- polar orthorhombic (Pca21) Hf0.5Zr0.5O2 with Ga on 6.25% of the cation sites and compensating vacancies on 1.56% of the O sites, stress-free, one quasi-random Hf15Zr15Ga2O63 cell, uniform polarization reversal through the tetragonal structure: r2SCAN+rVV10 (remark: the tetragonal structure is distorted) transition-state cell volume normalized per cation site 33.56 Å^3, calculated band gap (at the transition state) 4.06 eV
- isolated neutral Ca–Y atom pair, lowest electronic state found, head-on collision, by centre-of-mass energy: scalar-relativistic LDA (remark: not checked against measurements) distance of closest approach r_0 at E = 1 eV 2.173 Å, distance of closest approach r_0 at E = 3 eV 1.943 Å, distance of closest approach r_0 at E = 10 eV 1.656 Å, distance of closest approach r_0 at E = 30 eV 1.379 Å, distance of closest approach r_0 at E = 100 eV 1.070 Å, distance of closest approach r_0 at E = 300 eV 0.813 Å
- MgCl₂(101̄4), reaction Mg(PEt3)* + PEt3(g) → Mg(PEt3)2* at a top Mg atom (originally bonded to 5 Cl), 1.56 nm² cell: r2SCAN+rVV10 (remark: not checked against measurements; a state may be metastable) energy of reaction for ligand uptake -0.06 eV
- β-Si₃N₄(0001) with 6.0 × 10¹⁴ cm⁻² OH and 6.0 × 10¹⁴ cm⁻² NH, MoCl5 adsorbed on a full inhibitor layer of (dimethylamino)trimethylsilane (bound by SiMe3(NMe2) + H* → SiC3H9* + C2H7N; 2.0 per nm²), 1.50 nm² cell, gas at 10 Pa: transition-state theory on optB88-vdW//r2SCAN+rVV10 (remark: not checked against measurements; the slab has a lower form; with estimated vibrations) lg θ_eq for molecular adsorption at 400 °C, with no reactions considered -9.1
- gaseous MoCp, name: (cyclopentadienyl)molybdenum: r2SCAN-D4//ωB97X-D3(BJ) (remark: not checked against measurements) EA_v 0.91 eV, EA_ad 1.06 eV, anion vertical detachment energy 1.21 eV
- the gas-phase reaction Al(CH3CH(CH2)CH3)2(acac) → Al(CH3CH(CH2)CH3)(CH3CHCH2)(acac) + CH3, acac: acetylacetonate: optB88-vdW//PBE0-D3(BJ) (remark: not checked against measurements) reaction enthalpy at 298 K 326.0 kJ mol⁻¹
- fluorite CaF₂, Wᵢ defect: DFT-HSE06 (remark: a lower state may be missing; the guest may have taken a host atom's site; a further charge may be stable; the carriers may be the host's own; a charge may not be stable; this method missed its lab check) upper limit of the stable charge-state range 5 e
- amorphous SiO2 with 4.1 OH per nm², tetrakis(dimethylamido)hafnium adsorbed on a full inhibitor layer of methanesulfonic acid (bound by MeSO3H + OH* → CH3SO3* + H2O; 3.4 per nm²), 1.45 nm² cell: transition-state theory on r2SCAN+rVV10 (remark: not checked against measurements; one patch of a glass that a learned potential made; the adsorbed precursor has a lower state, perhaps behind a barrier; the slab has a lower form; with estimated vibrations) log10[k_des,mol (s⁻¹)] at 150 °C 12.5
- an N vacancy near the interface of Si3N4 on Si(111), 2.2 Å into the amorphous Si3N4 from interface 2, at a site bonded to 3 Si: DFT-r2SCAN (remark: one site in one model; the same calculation in HSE06 missed its lab check) trap energy E_T − E_V for the +1/-1 transition, referenced to the Si valence band 0.01 eV
- a-TiO₂ (4.1 OH/nm²), reaction Ru(tmm)(CO)3 → Ru(tmm)(CO)2* + CO (Ru(tmm)(CO)3 = tricarbonyl(trimethylenemethane)ruthenium) at a full inhibitor layer of aniline (bound by aniline + OH* → C6H6N* + H2O; 2.7 per nm²), less one molecule per cell,, 1.46 nm² cell: r2SCAN+rVV10 (remark: not checked against measurements; an unconfirmed saddle; one patch of a glass that a learned potential made) transition-state energy relative to the separated reactants 0.87 eV, E_TS − E_IS, with the adsorbed state as initial state (IS) 1.65 eV, ΔE_TS = E_TS(with inhibitor) − E_TS(without inhibitor), best site on each surface -0.11 eV
- gas-phase reaction MoHBr4 → MoBr3 + HBr: r2SCAN-D4//PBE0-D3(BJ) (remark: not checked against measurements) reaction enthalpy at 298 K 84.5 kJ mol⁻¹
- HfF₄(100), reaction Hf(acnac)* + F* + Hacnac(g) → Hf(acnac)2* + HF(g) (acnac = 4-iminopent-2-en-2-olate) at a top Hf atom (originally bonded to 6 F), 1.52 nm² cell: rev-vdW-DF2//r2SCAN+rVV10 (remark: not checked against measurements; a state may be metastable) energy of reaction for ligand uptake 0.63 eV
- Ir self-diffusion along the coincidence interface of Ir(111) with N-terminated wurtzite AlN(000-1), matched at 4:3 surface cells, rotated by 30°, AlN strained by 1% and 1%: DFT-PBEsol (remark: the same calculation in r2SCAN missed its lab check; an idealized interface) energy required to form an Ir vacancy 1.90 eV, Ir self-interstitial atom formation energy 0.32 eV
- a-Al₂O₃ (7.2 OH/nm²), H2 adsorbed on a full inhibitor layer of butylphosphonic acid (bound by BuPO3H2 + OH* → PC4H10O3* + H2O; 5.4 per nm²), 1.11 nm² cell: transition-state theory on optB88-vdW//r2SCAN+rVV10 (remark: r2SCAN+rVV10 missed its lab check on layers' densities and losses; one patch of a glass that a learned potential made; the reference surface relaxed to a lower form; the slab has a lower form) log10[k_des,mol (s⁻¹)] at 150 °C 12.5, log10[k_des,mol (s⁻¹)] at 250 °C 12.6, log10[k_des,mol (s⁻¹)] at 350 °C 12.6, log10[k_des,mol (s⁻¹)] at 450 °C 12.6
- interstitial hydrogen in amorphous InGaZnO₄, Fermi level at the conduction band minimum, against ½H2: HSE06 (relaxed in HSE06) (remark: a learned potential made the glass; not checked against measurements) σ of the defect formation energy E^f over all sampled sites for q = +1 0.24 eV, RMS deviation of the formation energy from its site average (q = -1, q = -1 limited to hydride configurations) 0.31 eV
- C (space group #227), in shear on (110) along [001], other stresses relaxed: DFT-r2SCAN strain energy at 1.4% shear strain 2.0 meV per atom, strain energy at 3.5% shear strain 12.7 meV per atom, strain energy at 7% shear strain 50.3 meV per atom, strain energy at 10.5% shear strain 111.7 meV per atom, strain energy at 14% shear strain 194.6 meV per atom, strain energy at 17.5% shear strain 293.8 meV per atom
- elementary step CH₃* → CH₂* + H* at the Ni/Si-terminated (111) surface of NiSi: optB88-vdW//rev-vdW-DF2 (remark: the same calculation in rev-vdW-DF2 missed its lab check) forward barrier E_a,fwd, referenced to the adsorbed reactant 1.56 eV
- hydroxylated monoclinic HfO2(-111), with 2.3 terminal OH and 2.3 bridging OH per nm², O atom (bonded to C) of intact adsorbed Mo(CO)6, coverage 0.76 per nm²: PBEsol ΔSCF on r2SCAN+rVV10 geometries (remark: its lab check passed, but had no case like this; a bond of the surface opens) O 1s core-level binding energy (CLBE, from the surface's pre-adsorption vacuum level, aligned to one measured peak) 537.97 eV, ΔBE(O 1s) vs. the substrate peak 2.63 eV
- [TeF₂(OH)₂]⁰(aq), seesaw, singlet: ωB97M-V/SMD//B3LYP-D4 with no outer waters orbital energy of the HOMO -11.307 eV, energy of the lowest unoccupied molecular orbital (which may be diffuse) 0.228 eV, continuum solvation energy -84.3 kJ mol⁻¹, electric dipole moment 4.65 D
- 3C-SiC (space group #216), Ni_C defect, charge +2, Ni relaxed off the site, like an interstitial beside a vacancy, no free-carrier scattering, 1e20 defects/cm³: r2SCAN + T-matrix and Boltzmann transport (remark: this method missed its lab check on dopants that give free carriers; the defect's scattering is probably a little low; may not be converged in the phonon mesh) lattice thermal conductivity at 300 K with a boundary scattering length of 20 nm 26.6 W/m·K, lattice thermal conductivity at 300 K with a boundary scattering length of 100 nm 50.7 W/m·K, lattice thermal conductivity at 300 K with a boundary scattering length of 1000 nm 75.5 W/m·K
- AlI₃ adsorbed on the Cl-precovered (7.8 nm⁻²), Al/Ir-terminated IrAl(110) surface, 1.02 nm² cell: r2SCAN+rVV10//rev-vdW-DF2 (remark: the same calculation in rev-vdW-DF2 missed its lab check on clean surfaces; the layer rearranges into a higher form than its reference, and a lower one may exist) adsorption energy, with more negative values meaning stronger binding -0.96 eV
- gas-phase reaction Zn(NMe2)2 + NH3 → Zn(NH2)(NMe2) + HNMe2: ωB97M(2)//PBE0-D3(BJ) (remark: not checked against measurements) reaction enthalpy at 298 K -6.0 kJ mol⁻¹
- bare (001) surface of C54-TiSi₂, C atom (bonded to H, 2 C and Hf; one of 2 alike) of intact adsorbed HfCp(NMe2)3, coverage 0.64 per nm²: r2SCAN on r2SCAN+rVV10 geometries (remark: the thin slab distorts; the surface is metastable, as it has a lower form; partly dissociated, with a bond stretched by over 18%) ground-state QTAIM charge of C -0.28 e, net Bader charge of the core-ionized carbon atom, core-hole charge included -1.33 e, ΔN_Bader of the adsorbate (core-hole state minus ground state, overestimates charge transfer) 0.65
- H_fcc/Ru(0001) at θ_H = 1, C atom (bonded to H and 2 N; C-N 1.33 to 1.35 Å) of intact adsorbed 1,2,4-triazole, coverage 0.99 per nm²: r2SCAN ΔSCF on r2SCAN+rVV10 geometries (remark: not checked against measurements) core-level C 1s binding-energy shift (relative to C bonded to H and 2 N in gaseous triazole, 1.32 and 1.36 Å from its heavy neighbours, after adding the adsorbate-free surface's work function) -1.17 eV, initial-state part of the C 1s shift (relative to C bonded to H and 2 N in gaseous triazole, 1.32 and 1.36 Å from its heavy neighbours, after adding the adsorbate-free surface's work function) 1.33 eV, final-state (screening) part of the C 1s shift (relative to C bonded to H and 2 N in gaseous triazole, 1.32 and 1.36 Å from its heavy neighbours, after adding the adsorbate-free surface's work function) -2.50 eV
- dissociation of gaseous ZrCl₄(CO) into ZrCl₄ and CO: B2GP-PLYP-D3(BJ)//ωB97X-D3(BJ) (remark: not checked against measurements) BDE at 0 K 0.28 eV
- gas-phase reaction NbOI3 → NbOI2 + I: PBE0-D3(BJ) (remark: not checked against measurements) ΔH_diss(298 K) of the bond 293.5 kJ mol⁻¹, ΔS of reaction at T = 298 K and p = 1 bar 151 J/(mol K)
- AlCpCl adsorbed on Al/Sc-terminated Al3Sc(111): rev-vdW-DF2 (remark: some starts fell apart, so it may be short-lived) nearest-neighbour distance from adsorbate Al to surface Al 2.57 Å, d(Al_ads–Sc_surf), shortest 2.98 Å, d(C_ads–Sc_surf), shortest 2.74 Å, d(Cl_ads–Sc_surf), shortest 2.68 Å, longest intra-adsorbate C-C bond length 1.47 Å, length of the Al–C bond in the adsorbed state 2.07 Å
- SiH3(NMe2) adsorbed on Si(110), with one H on each top Si atom, coverage 0.80 per nm², intact: r2SCAN+rVV10 total Bader charge summed over the adsorbate atoms, net of nuclear charge 0.00 e, vacuum energy level shift on adsorption -0.13 eV
- Pca2₁ Hf₀.₅Zr₀.₅O₂ with 6.25% Y on cation sites, compensated by vacancies on 1.56% of O sites, (001) film at +3% biaxial strain, one quasi-random Hf15Zr15Y2O63 cell, single domain, axis 1 the long one and 3 along the polarization as counted from fluorite: DFT-PBEsol (remark: not checked against measurements) piezoelectric modulus d33,f of a laterally clamped film along the surface normal -7.71 pm/V
- gas-phase dissociative ionization e⁻ + Se(vinyl)2 → Se(vinyl) + C2H3⁺ + 2 e⁻: ωB97M-V//ωB97X-D3(BJ) (remark: not checked against measurements) thermochemical onset at 0 K 11.44 eV
- N on O's site in amorphous In-Zn oxide (In:Zn = 1:3), at an O site originally bonded to Zn at 2.02 Å, In at 2.11 Å, In at 2.11 Å, In at 2.45 Å: HISS (remark: a learned potential made the glass; not checked against measurements, and a related check on crystals missed; one site in one model) charge-state transition level (−/+) under the CBM 0.96 eV, charge-state transition level (−/+) referenced to the VBM 2.01 eV
- an O vacancy near the interface of amorphous HfO2 on amorphous In2O3, 1.3 Å into the amorphous In2O3 from interface 1, total charge +1, reaction: H in the O vacancy → the vacancy + H on a nearby anion: HISS + transition-state theory with a kT/h prefactor (remark: one path at one site in one model; may include a change elsewhere in the stack; not checked against measurements) log10(k_forward [s⁻¹]), ZPE included, at 125 °C -8.1, log10(k_forward [s⁻¹]), ZPE included, at 400 °C 0.7